First-principles data

GaAs [F-43m, #216], ordered alloy with Te substituting for 1 of 8 As atoms, charge-neutral Ga8As7Te cell with F-43m symmetry, under [111] uniaxial tensile stress, remaining stresses zero by RPBE => tensile stress (true) at 13.8% extension 7.51 GPa, tensile stress (true) at 15% extension 7.43 GPa, tensile stress (true) at 16.2% extension 7.14 GPa, tensile stress (true) at 17.5% extension 6.65 GPa
Ru [P63/mmc, #194], ordered alloy with Sc substituting for 1 of 16 Ru atoms, charge-neutral Ru15Sc cell with P-6m2 symmetry, under [0001] uniaxial tensile stress, remaining stresses zero by RPBE => tensile stress (true) at 13.7% extension 28.0 GPa, tensile stress (true) at 15% extension 27.9 GPa, tensile stress (true) at 17.5% extension 27.3 GPa
PtAl2 [Fm-3m, #225], fluorite phase, relaxed tensile test along [111], constant confining pressure of 8 GPa, σ and ε referenced to the hydrostatically compressed crystal by DFT (r2SCAN) (remark: past the first instability in r2SCAN) => tensile stress (true) at 22.5% extension 19.8 GPa, tensile stress (true) at 25% extension 21.6 GPa, tensile stress (true) at 27.5% extension 23.0 GPa, tensile stress (true) at 30% extension 24.0 GPa, tensile stress (true) at 32.5% extension 24.7 GPa, tensile stress (true) at 35% extension 24.6 GPa
Mo [Im-3m, #229], ordered alloy with Pb substituting for 1 of 16 Mo atoms, uncharged Mo15Pb ordered cell, symmetry Pm-3m, pulled along [100] under uniaxial stress by DFT (PBEsol) => tensile stress (true) at 15% extension 20.3 GPa
BAs [F-43m, #216], one-dimensional strain normal to (110), laterally clamped by DFT (r2SCAN) => tensile stress (true) at 18% extension 31.9 GPa, tensile stress (true) at 21% extension 33.2 GPa, tensile stress (true) at 24% extension 33.7 GPa, tensile stress (true) at 27% extension 33.4 GPa, tensile stress (true) at 30% extension 32.5 GPa
Si2N2O [Cmc21, #36], sinoite structure, axes c < b < a, uniaxial tension along [010], other stresses relaxed by DFT (r2SCAN) => tensile stress (true) at 1% extension 2.32 GPa, tensile stress (true) at 2.5% extension 5.88 GPa, tensile stress (true) at 5% extension 11.9 GPa, tensile stress (true) at 7.5% extension 18.0 GPa, tensile stress (true) at 10% extension 23.9 GPa, tensile stress (true) at 12.5% extension 29.6 GPa
GaN [P63mc, #186], ordered alloy with Si substituting for 1 of 8 Ga atoms, hexagonal wurtzite, P3m1-symmetric Ga7SiN8 cell with no net charge, stretched along [0001], free of lateral and shear stress by DFT (r2SCAN) => tensile stress (true) at 12.5% extension 23.9 GPa, tensile stress (true) at 13.1% extension 23.7 GPa, tensile stress (true) at 13.8% extension 23.0 GPa, tensile stress (true) at 15% extension 21.7 GPa
CoAl [Pm-3m], in tension along [100], other stresses relaxed by RPBE (remark: past the first instability in r2SCAN) => tensile stress (true) at 42.5% extension 33.3 GPa, tensile stress (true) at 45% extension 35.1 GPa, tensile stress (true) at 47.5% extension 36.5 GPa, tensile stress (true) at 50% extension 37.7 GPa, tensile stress (true) at 52.5% extension 38.6 GPa, tensile stress (true) at 55% extension 39.3 GPa
CuI [F-43m, #216], [100] tensile deformation with full transverse and shear relaxation by RPBE (remark: past the first instability in r2SCAN) => tensile stress (true) at 60% extension 10.9 GPa, tensile stress (true) at 62.5% extension 10.9 GPa, tensile stress (true) at 65% extension 10.8 GPa, tensile stress (true) at 67.5% extension 10.8 GPa, tensile stress (true) at 70% extension 10.7 GPa
InN [P63mc, #186], wurtzite, uniaxial tension along [10-10], all other stress components relaxed by DFT (r2SCAN) => tensile stress (true) at 15% extension 22.5 GPa, tensile stress (true) at 16.2% extension 23.3 GPa, tensile stress (true) at 16.9% extension 23.6 GPa, tensile stress (true) at 17.2% extension 23.2 GPa
ZrN [Fm-3m, #225], [110] tensile deformation with full transverse and shear relaxation by RPBE => tensile stress (true) at 15% extension 34.0 GPa, tensile stress (true) at 17.5% extension 36.7 GPa, tensile stress (true) at 20% extension 38.6 GPa
BaF2 [Fm-3m, #225], CaF2-type, under uniaxial tensile stress along [100] by DFT (PBEsol) (remark: past the first instability in r2SCAN) => tensile stress (true) at 47.5% extension 29.3 GPa, tensile stress (true) at 50% extension 29.4 GPa, tensile stress (true) at 52.5% extension 29.4 GPa, tensile stress (true) at 55% extension 29.1 GPa, tensile stress (true) at 57.5% extension 28.7 GPa
NbN [Fm-3m, #225], [211] tensile deformation with full transverse and shear relaxation by RPBE (remark: in r2SCAN the structure is unstable, or nearly so, even before it's strained) => tensile stress (true) at 15% extension 23.9 GPa, tensile stress (true) at 17.5% extension 28.0 GPa, tensile stress (true) at 20% extension 31.3 GPa, tensile stress (true) at 22.5% extension 33.1 GPa, tensile stress (true) at 25% extension 32.6 GPa, tensile stress (true) at 27.5% extension 28.5 GPa
Co [P63/mmc, #194], constant hydrostatic P = −2 GPa, tension ∥ [0001], other σ_ij relaxed, σ and ε referenced to the state under P alone by DFT (r2SCAN) (remark: past the first instability in PBEsol) => tensile stress (true) at 12.5% extension 26.5 GPa, tensile stress (true) at 15% extension 28.8 GPa, tensile stress (true) at 17.5% extension 30.4 GPa, tensile stress (true) at 20% extension 32.1 GPa, tensile stress (true) at 22.5% extension 33.7 GPa, tensile stress (true) at 25% extension 34.9 GPa
WC [P-6m2, #187], WC prototype, tensile loading in the [2-1-10] direction at fixed hydrostatic pressure P = 8 GPa, other stresses relaxed, stress and strain referenced to equilibrium at P by DFT (r2SCAN) => tensile stress (true) at 1% extension 6.47 GPa, tensile stress (true) at 2.5% extension 15.5 GPa, tensile stress (true) at 5% extension 28.6 GPa, tensile stress (true) at 7.5% extension 40.1 GPa, tensile stress (true) at 10% extension 49.7 GPa, tensile stress (true) at 12.5% extension 57.0 GPa
AlAs [F-43m, #216], one-dimensional strain normal to (100), laterally clamped by RPBE => tensile stress (true) at 18% extension 14.6 GPa, tensile stress (true) at 21% extension 16.3 GPa, tensile stress (true) at 24% extension 17.6 GPa, tensile stress (true) at 27% extension 18.7 GPa, tensile stress (true) at 30% extension 19.5 GPa, tensile stress (true) at 33% extension 20.0 GPa
GaSb [F-43m, #216], constant hydrostatic P = 4 GPa, tension ∥ [100], other σ_ij relaxed, σ and ε referenced to the state under P alone by DFT (PBEsol) => tensile stress (true) at 26.2% extension 12.6 GPa, tensile stress (true) at 27.5% extension 11.8 GPa
Ni3Al [Pm-3m], L12 structure, in tension along [111], other stresses relaxed by RPBE => tensile stress (true) at 1% extension 2.91 GPa, tensile stress (true) at 2.5% extension 6.95 GPa, tensile stress (true) at 5% extension 12.9 GPa, tensile stress (true) at 7.5% extension 17.7 GPa, tensile stress (true) at 10% extension 21.6 GPa
SiO2 [P41212, #92], low-cristobalite structure, pulled along [001], all other stress components zero by DFT (r2SCAN) (remark: past the first instability in r2SCAN) => tensile stress (true) at 30% extension 28.2 GPa, tensile stress (true) at 32.5% extension 32.3 GPa, tensile stress (true) at 35% extension 36.5 GPa, tensile stress (true) at 37.5% extension 40.7 GPa, tensile stress (true) at 40% extension 44.9 GPa, tensile stress (true) at 42.5% extension 49.1 GPa
RuSi [Pm-3m, #221], one-dimensional strain normal to (100), laterally clamped by RPBE (remark: past the first instability in r2SCAN) => tensile stress (true) at 48% extension 41.6 GPa
TaAl3 [I4/mmm], D022 structure, under a constant hydrostatic tension of 2 GPa, in tension along [001], other stresses relaxed, stress and strain counted from the hydrostatic state by DFT (r2SCAN) (remark: past the first instability in r2SCAN) => tensile stress (true) at 30% extension 29.9 GPa
W [Im-3m, #229], ordered alloy with P substituting for 1 of 16 W atoms, uncharged W15P ordered cell, symmetry Pm-3m, pulled along [100] under uniaxial stress by DFT (r2SCAN) => tensile stress (true) at 13.9% extension 25.8 GPa, tensile stress (true) at 15% extension 25.7 GPa, tensile stress (true) at 16.2% extension 24.9 GPa, tensile stress (true) at 17.5% extension 23.9 GPa
ZnS [P63mc, #186], wurtzite, uniaxial tension along [0001], all other stress components relaxed by RPBE => tensile stress (true) at 1% extension 1.10 GPa, tensile stress (true) at 2.5% extension 2.66 GPa, tensile stress (true) at 5% extension 5.10 GPa, tensile stress (true) at 7.5% extension 7.12 GPa, tensile stress (true) at 8.8% extension 7.88 GPa, tensile stress (true) at 10% extension 8.45 GPa
InP [F-43m], ordered alloy with Al on 1 of 8 In sites, neutral In7AlP8 cell of symmetry F-43m, in tension along [111], other stresses relaxed by DFT (PBEsol) => tensile stress (true) at 1% extension 1.09 GPa, tensile stress (true) at 2.5% extension 2.73 GPa, tensile stress (true) at 5% extension 5.41 GPa, tensile stress (true) at 7.5% extension 7.83 GPa, tensile stress (true) at 10% extension 9.95 GPa, tensile stress (true) at 12.5% extension 11.6 GPa